Simulation summary

r2SCAN+rVV10 gives the reaction Si-O + H2S → Si-SH + H-O of one molecule with one Si-O bond in a-SiOCN containing 11 at.% H (Si40O40N18C10H14 cell) (at one 1.61 Å bond picked as typical, with the attacked Si bonded to 2 O, 1 N and 1 C, and the leaving O to 2 Si at an angle of 152° to the bond, in the product) (remark: the glass is a bond-switching model; the attacked bond doesn't fully break) a distance from the attacked Si to the leaving O of 1.76 Å, a distance from the attacked Si to the molecule's S of 2.27 Å, a distance from the molecule's S to the transferred H of 3.91 Å and a distance from the leaving O to the transferred H of 1.02 Å.
r2SCAN+rVV10 predicts that the reaction Si-O + HCl → Si-Cl + H-O of one molecule with one Si-O bond in densified glassy SiO2 (at one 1.62 Å bond picked as typical, with the attacked Si bonded to 4 O, and the leaving O to 2 Si at an angle of 139° to the bond, with the molecule beside it, before it reacts) (remark: the glass is a bond-switching model) has a distance from the attacked Si to the leaving O of 1.62 Å, a distance from the attacked Si to the molecule's Cl of 3.93 Å, a distance from the molecule's Cl to the transferred H of 1.29 Å and a distance from the leaving O to the transferred H of 4.78 Å.